{"compound": "Cr₂Ir₃B₅", "space_group": "Imm2", "system": "neutral iridium-on-chromium antisite (Ir_{Cr}), 50-atom cell", "method": "DFT (r2SCAN)", "mean outward relaxation of the nearest neighbours around the defect [Å]": 0.060, "largest host-atom relaxation distance [Å]": 0.109}
{"compound": "CrTiSiN", "space_group": "R3m", "method": "hybrid DFT (HSE06)", "net magnetic moment μ [Bohr magnetons per atom]": 0.6}
{"compound": "Hf₃ZrSe₃Te₅", "space_group": "P3m1", "system": "neutral native hafnium interstitial (Hfᵢ), 48-atom cell, from the pure elements", "method": "r²SCAN+D3(BJ)", "defect formation energy [eV]": -0.3}
{"compound": "CdAlSbTe", "space_group": "R3m", "method": "DFT (r2SCAN)", "unit-cell edge length a [Å]": 4.462, "lattice constant c [Å]": 22.26}
{"compound": "zincblende AlN", "system": "substitutional gold impurity at the aluminum site (Au_{Al}), 1 in 16", "method": "DD-RSH-CAM", "computed largest spacing between adjacent energy levels near the Fermi level [eV]": 2.809, "computed energy separation between the highest filled and lowest empty states [eV]": 0.000, "net magnetic moment of the simulation cell (spin only) [Bohr magnetons]": 2, "maximum site-projected spin moment [Bohr magnetons]": 0.430, "experiment": "undoped AlN (zincblende, F-43m): band gap 5.34 eV"}
{"compound": "La₃Cu₄Zn₇", "space_group": "C2/m", "system": "neutral lanthanum-on-copper antisite (La_{Cu}) (9-fold site), 28-atom cell, from the pure elements", "method": "hybrid DFT (HSE06)", "remark": "doubtful: it includes the strain energy of another functional's geometry", "defect formation energy [eV]": 1.6}
{"compound": "α-AgGaO₂", "space_group": "R-3m", "system": "substitutional hydrogen impurity at the oxygen site (H_{O}), 1 in 14", "method": "DFT (PBEsol)", "substitution energy E_sub [eV]": 3.9}
{"compound": "Mn₂Ge", "space_group": "P6₃/mmc", "method": "PBEsol+DMFT", "largest lasting magnetic moment of any d shell in the paramagnetic regime [Bohr magnetons]": 2.653, "largest instantaneous d-shell magnetic moment [Bohr magnetons]": 3.029}